Simulation summary

Compound; Symmetry; Functional; Remark; Result
Sr2LaCu2GaO7; Ima2; r2SCAN and HSE06; signs depend on the cell's orientation; "d15 coefficient 3.9 pC/N; d24 coefficient 0.6 pC/N; d31 coefficient 3.5 pC/N; d32 coefficient 0.2 pC/N; d33 coefficient -4.0 pC/N"
Cd4BeTe5; I-4; r2SCAN+rVV10 and r2SCAN; signs depend on the cell's orientation; "d14 coefficient 2.9 pC/N; d15 coefficient 1.7 pC/N; d31 coefficient 1.4 pC/N; d36 coefficient 2.8 pC/N"
Ag3PSe4; Pmn21; r2SCAN; signs depend on the cell's orientation; "d15 coefficient 1.2 pC/N; d24 coefficient 12.2 pC/N; d31 coefficient -1.0 pC/N; d32 coefficient 7.9 pC/N; d33 coefficient -10.4 pC/N"
Li2CoSiO4 (lithium cobalt silicate); Pna21; r2SCAN+U and HSE06; signs depend on the cell's orientation; "d15 coefficient 6.2 pC/N; d24 coefficient 5.2 pC/N; d31 coefficient 3.2 pC/N; d32 coefficient 4.1 pC/N; d33 coefficient -8.2 pC/N"
Ag2ZnSnTeS3; Cm; r2SCAN+rVV10 and r2SCAN; signs depend on the cell's orientation; "d31 coefficient 3.7 pC/N; d32 coefficient -2.1 pC/N; d33 coefficient -2.4 pC/N; d35 coefficient 1.2 pC/N"
YZr4O9; P1; r2SCAN and PBEsol+U; signs depend on the cell's orientation; "d21 coefficient -0.4 pC/N; d22 coefficient 5.4 pC/N; d23 coefficient -3.7 pC/N; d24 coefficient -2.1 pC/N; d25 coefficient -3.9 pC/N; d26 coefficient 15.6 pC/N"
MnAl2SeS3; P1; r2SCAN and HSE06; signs depend on the cell's orientation; "d11 coefficient -0.2 pC/N; d12 coefficient 0.4 pC/N; d13 coefficient -0.3 pC/N; d14 coefficient 3.7 pC/N; d15 coefficient -0.6 pC/N; d16 coefficient 0.2 pC/N"
Y3CuGeSe7; P63; r2SCAN; signs depend on the cell's orientation; "d14 coefficient -2.4 pC/N; d15 coefficient -9.2 pC/N; d31 coefficient -21.9 pC/N; d33 coefficient 64.1 pC/N"
SNAS (Sr3Al3NbSi2O14); -; r2SCAN; signs depend on the cell's orientation; "d11 coefficient -4.4 pC/N; d14 coefficient -0.3 pC/N"
defect chalcopyrite zinc thiogallate; -; r2SCAN; signs depend on the cell's orientation; "d14 coefficient 2.5 pC/N; d15 coefficient 0.2 pC/N; d31 coefficient -0.1 pC/N; d36 coefficient 3.5 pC/N"
MgZnO2; I-42d; r2SCAN; signs depend on the cell's orientation; "d14 coefficient 10.4 pC/N; d36 coefficient 10.2 pC/N"
Al2SbAs; I-42d; r2SCAN+rVV10 and r2SCAN; signs depend on the cell's orientation; "d14 coefficient 1.5 pC/N; d36 coefficient 1.6 pC/N"
Al9CrO12(BO3)2; P1; r2SCAN+U and HSE06; signs depend on the cell's orientation; "d21 coefficient 0.0 pC/N; d22 coefficient -0.9 pC/N; d23 coefficient 0.9 pC/N; d24 coefficient -0.1 pC/N; d25 coefficient -0.1 pC/N; d26 coefficient 0.0 pC/N"
chalcopyrite magnesium silicon arsenide; I-42d; r2SCAN; signs depend on the cell's orientation; "d14 coefficient 2.0 pC/N; d36 coefficient 4.8 pC/N"
KSmP2S6; P21; r2SCAN; signs depend on the cell's orientation; "d14 coefficient -3.4 pC/N; d16 coefficient 4.9 pC/N; d21 coefficient 3.2 pC/N; d22 coefficient -1.2 pC/N; d23 coefficient 2.8 pC/N; d25 coefficient -9.4 pC/N"
Ba2BiVO6; Cmc21; r2SCAN; signs depend on the cell's orientation; "d15 coefficient -5.4 pC/N; d24 coefficient -13.7 pC/N; d31 coefficient 0.5 pC/N; d32 coefficient 2.7 pC/N; d33 coefficient 2.2 pC/N"
PN2H (phospham); P212121; r2SCAN; signs depend on the cell's orientation; "d14 coefficient 5.3 pC/N; d25 coefficient 0.7 pC/N; d36 coefficient -0.9 pC/N"
sulvanite-type copper vanadium selenide; -; r2SCAN; signs depend on the cell's orientation; d14 coefficient -6.5 pC/N
La3InS6; Cmc21; r2SCAN+rVV10 and r2SCAN; signs depend on the cell's orientation; "d15 coefficient 4.5 pC/N; d24 coefficient 2.2 pC/N; d31 coefficient 0.1 pC/N; d32 coefficient -1.1 pC/N; d33 coefficient 0.7 pC/N"
ZnAlON; Pmc21; r2SCAN; signs depend on the cell's orientation; "d15 coefficient -1.8 pC/N; d24 coefficient -6.7 pC/N; d31 coefficient -1.9 pC/N; d32 coefficient -2.8 pC/N; d33 coefficient 6.3 pC/N"
CsSmSiS4; P212121; r2SCAN+rVV10 and r2SCAN; signs depend on the cell's orientation; "d14 coefficient -0.5 pC/N; d25 coefficient 2.2 pC/N; d36 coefficient -2.2 pC/N"
Zn2FeSbO6; R3; r2SCAN+U and HSE06; signs depend on the cell's orientation; "d11 coefficient 0.0 pC/N; d14 coefficient -0.9 pC/N; d15 coefficient -2.7 pC/N; d22 coefficient 0.7 pC/N; d31 coefficient -1.8 pC/N; d33 coefficient 3.9 pC/N"
BaAg2SnTeS3; P1; r2SCAN+rVV10 and r2SCAN; signs depend on the cell's orientation; "d11 coefficient -13.2 pC/N; d12 coefficient 7.7 pC/N; d13 coefficient -3.6 pC/N; d14 coefficient 4.7 pC/N; d15 coefficient 10.0 pC/N; d16 coefficient 5.5 pC/N"
La4O4Se2S; Amm2; r2SCAN; signs depend on the cell's orientation; "d15 coefficient 73.6 pC/N; d24 coefficient -1.1 pC/N; d31 coefficient 1.6 pC/N; d32 coefficient -1.0 pC/N; d33 coefficient 0.4 pC/N"
Mg2InSbN4; Pmn21; r2SCAN; signs depend on the cell's orientation; "d15 coefficient 6.7 pC/N; d24 coefficient 6.0 pC/N; d31 coefficient 3.1 pC/N; d32 coefficient 4.5 pC/N; d33 coefficient -8.4 pC/N"
LaMnSbO6; P312; r2SCAN+U and HSE06; signs depend on the cell's orientation; "d14 coefficient 4.9 pC/N; d22 coefficient -4.3 pC/N"
SnNbO4; Cm; r2SCAN; signs depend on the cell's orientation; "d31 coefficient 8.0 pC/N; d32 coefficient -10.4 pC/N; d33 coefficient 2.9 pC/N; d35 coefficient 8.2 pC/N"
ZrPdSn; F-43m; r2SCAN; signs depend on the cell's orientation; d14 coefficient 1.6 pC/N
Hf2FePtSb2; I-42d; r2SCAN; signs depend on the cell's orientation; "d14 coefficient 3.5 pC/N; d36 coefficient 7.4 pC/N"
La3CuSiSe7; P63; r2SCAN+rVV10 and r2SCAN; signs depend on the cell's orientation; "d14 coefficient -1.2 pC/N; d15 coefficient -6.6 pC/N; d31 coefficient -6.1 pC/N; d33 coefficient 10.5 pC/N"
Bi12MnO20; C2; r2SCAN+U and PBEsol+U; signs depend on the cell's orientation; "d14 coefficient -8.7 pC/N; d16 coefficient -38.7 pC/N; d21 coefficient -24.3 pC/N; d22 coefficient -9.8 pC/N; d23 coefficient 23.7 pC/N; d25 coefficient 3.3 pC/N"
HfGeTe4; Cmc21; r2SCAN+rVV10 and r2SCAN; signs depend on the cell's orientation; "d15 coefficient 5.2 pC/N; d24 coefficient 13.6 pC/N; d31 coefficient -2.7 pC/N; d32 coefficient 8.4 pC/N; d33 coefficient 1.9 pC/N"